{"compound": "Cu4FO4", "space_group": "C2/c", "method": "r2SCAN", "density [g cm⁻³]": 5.54, "energy of cohesion [eV per atom]": 3.93, "total density of states (TDOS) at E_F [per eV per atom]": 0.154}
{"compound": "GaIr3Sr2", "space_group": "P6_3/mmc", "method": "r2SCAN", "density [g cm⁻³]": 11.83, "energy of cohesion [eV per atom]": 5.01, "total density of states (TDOS) at E_F [per eV per atom]": 0.55}
{"compound": "potassium metavanadate", "space_group": "Pbcm", "method": "r2SCAN", "density [g cm⁻³]": 2.93, "decomposition energy (negative if stable) [meV/atom]": -19, "energy of cohesion [eV per atom]": 5.35, "lab value": "density 2.9 g/cm³ (orthorhombic, directly measured)"}
{"compound": "potassium iodide", "space_group": "P6_3/mmc", "system": "spin-unpolarized", "method": "r2SCAN", "density [g cm⁻³]": 3.08, "energy of cohesion [eV per atom]": 2.74, "lab value": "KI (Fm-3m): cohesive energy 2.7 eV per atom; KI (cubic, Fm-3m): density 3.13 g/cm³ (specific gravity)"}
{"compound": "Cu2Mn3O8", "space_group": "C2/m", "method": "PBE", "density [g cm⁻³]": 5.22, "decomposition energy (negative if stable) [meV/atom]": 18, "energy of cohesion [eV per atom]": 4.68, "total density of states (TDOS) at E_F [per eV per atom]": 0.48, "lab value": "density 5.23 g/cm³ (monoclinic, single crystal, directly measured density, not X-ray)"}
{"compound": "Al4CuSb5Zn", "space_group": "I-4", "method": "r2SCAN", "density [g cm⁻³]": 4.75, "decomposition energy (negative if stable) [meV/atom]": 106, "energy of cohesion [eV per atom]": 3.07}
{"compound": "SSe4U2", "space_group": "P4_2/nmc", "method": "r2SCAN", "density [g cm⁻³]": 8.57, "decomposition energy (negative if stable) [meV/atom]": 68, "energy of cohesion [eV per atom]": 4.82, "total density of states (TDOS) at E_F [per eV per atom]": 0.97}
{"compound": "Br5ClZr2", "space_group": "Amm2", "method": "r2SCAN+rVV10", "density [g cm⁻³]": 4.26, "decomposition energy (negative if stable) [meV/atom]": 2, "energy of cohesion [eV per atom]": 4.26}